Calculated properties

DFT-r2SCAN gives Ti2Co3Ge (P63/mmc) a cell volume per atom of 12.5 Å³/atom. DFT-r2SCAN predicts that the (101) surface of Ti3TaMn2 (P4/mmm) (11.3 Å film) has an electron work function of 3.70 eV. Hartree-Fock predicts that a neutral Ti-on-Cr antisite in Cr3GaTiSe8 (R3m) (26-atom cell) has a calculated energy gap between occupied and unoccupied states of 5.113 eV. HISS predicts that InCuPd2(11-20) surface (P3m1, #156) (8.7 Å thick film) has a density of states N(E) averaged over approximately EF ± 0.2 eV of 0.313 states/eV per atom. DFT-HSE06 gives a neutral Si vacancy (site 6 of 8) in Si2CGe (Cm) (48-atom cell, from the pure elements) (remark: doubtful: it includes the strain energy of another functional's geometry) a defect formation energy of 3.49 eV. DFT-PBEsol gives a neutral F interstitial in K3NaP2O6F2 (P-3m1) (42-atom cell) (remark: doubtful) a net magnetic moment of the simulation cell (spin only) of 1 μ_B. DFT-r2SCAN gives Rh4Zr4Sb3As (P-43m, #215) a hole effective mass (harmonic mean over directions) of 0.381 m_e, a G_Hill of 67.72 GPa, a VRH Young's modulus of 176.7 GPa, an excess enthalpy over a mechanical mixture of F-43m ZrRhSb and F-43m ZrRhAs of 16.51 meV/atom, a Poisson's ratio (Hill) of 0.304 and a polycrystalline longitudinal sound velocity of 5.390 km/s. vdW-DF-C09 predicts that TaLaCa2O6 (C2/m, #12) has a hole effective mass (harmonic mean over directions) of 2.277 m_e. DFT-r2SCAN predicts that GaZnMg(110) surface (C2/m, #12) (11.1 Å thick film) (remark: doubtful) has a density of states N(E) averaged over approximately EF ± 0.2 eV of 0.305 states/eV per atom. DFT-r2SCAN predicts that a neutral Al interstitial in Sc2AgAl2 (P4/mbm) (30-atom cell) has a density of states N(E) averaged over approximately EF ± 0.4 eV of 0.566 states/eV per atom. DFT-r2SCAN predicts that the (110) surface of NaBa2O6I (Fm-3m) (11.7 Å film) has a surface energy of 0.88 J/m2. DFT-HSE06 gives the neutral Ce vacancy in Ni2CeSi2 (I4/mmm, #139) (25-site supercell) a density of states N(E) averaged over approximately EF ± 0.4 eV of 0.679 states/eV per atom. DFT-HSE06 gives Ta2Sc4B3C (P1, #1) a calculated band gap Eg of 0.00 eV. DFT-r2SCAN gives Co incorporated on the Ta sublattice in TaTe4 (tantalum tetratelluride) (Cccm, #66) (1 out of 8) a substitutional energy of 1.59 eV. DFT-r2SCAN gives RuYSi(100) surface (P4/nmm, #129) (6.2 Å thick film) a density of states N(E) averaged over approximately EF ± 0.2 eV of 0.692 states/eV per atom. DFT-HSE06 predicts that Al6P5As (C2, #5) has a theoretical density of 2.593 g/cm^3, an average nearest-neighbor distance ⟨dNN⟩ of 2.377 Å, a length of lattice vector a of 12.32 Å, a length of lattice vector b of 5.509 Å, a cell length c of 7.791 Å and a ∠(a, c) of the conventional cell of 108.4 °. r2SCAN+rVV10 predicts that Al2NiRhLa(100) surface (P4/nmm, #129) (4.3 Å thick film) has a surface energy of 1.41 J/m2. DFT-r2SCAN predicts that ZrRh2Cu (Fm-3m) has a length of lattice vector a of 6.216 Å. DFT-HSE06 gives the (11-20) surface of Mg2Cd2Se3Te (R3m) (4.3 Å film) a surface energy of 0.28 J/m2. DFT (LDA) gives the (010) surface of Pb2CdSeTe2 (Imm2) (12.4 Å film) (remark: doubtful: it includes the strain energy of another functional's geometry) a surface energy of 0.24 J/m2. DFT-r2SCAN predicts that a neutral Ga-on-P antisite defect in GaCa4P (P4/mmm, #123) (24 atoms per supercell, pure elements as reference) has a defect formation energy of 2.86 eV. N12 gives the neutral Ga vacancy in Ga2Ag3Ca (P6/mmm, #191) (36 atoms per supercell, pure elements as reference) (remark: doubtful: it includes the strain energy of another functional's geometry) a defect formation energy of 1.13 eV. DFT-HSE06 predicts that a neutral Pd-on-Ag antisite (13-fold site) in Pd2Ag7 (P-62m) (27-atom cell, Ag-rich) (remark: doubtful: it includes the strain energy of another functional's geometry) has a defect formation energy of -0.03 eV. DFT-PBEsol predicts that a slab model of the (100) surface of InScSr (slab thickness of about 7 Å, surface indexed in the ordered cell) has a density of states N(E) averaged over approximately EF ± 0.2 eV of 1.115 states/eV per atom.